Al2B4As3PSb2 (space group Cm) (-3% uniaxial strain along [010]) was studied in DFT-PBEsol, where its volume equals 17.3 Å³/atom. Rb3ReH6 (space group Fm-3m) was studied in DFT-PBEsol, where its volume equals 17.0 Å³/atom. tetragonal Au1 Cu2 Li1 (space group I-4m2) ((110) plane strained biaxially by +1.6%) was studied in DFT-PBEsol, where its volume equals 13.4 Å³/atom. Ca2LaNbO6 (space group C2/m) was studied in SevenNet-0 (machine-learned potential), where its volume equals 14.7 Å³/atom.